Computed values

We ran PET-OMat-S (machine-learned potential) on CdMg3O6Pb in R3m, no. 160 (remark: without LO-TO splitting) and found that its highest zone-center phonon frequency is 598 cm⁻¹.
We ran MACE-MPA-0 (machine-learned potential) on Co3Nb2Pt in R-3m, no. 166 (remark: without LO-TO splitting) and found that its highest zone-center phonon frequency is 293 cm⁻¹.